Computed values

| formula | case | theory | remark | longitudinal sound speed along c at open circuit [km/s] |
|---|---|---|---|---|
| wz-GaN:Mg,Sn with 12.5% Mg and 12.5% Sn as percentages of all cation sites | zero stress, one Ga$_{36}$Mg$_{6}$Sn$_{6}$N$_{48}$ special quasirandom structure (SQS) | DFT-r2SCAN | not checked against measurements | 7.59 |
| wurtzite GaN with Ca on 4.17% of the cation sites and Sn on 4.17% of the cation sites | stress-free, one quasi-random Ga44Ca2Sn2N48 cell | DFT (LDA) | not checked against measurements | 7.78 |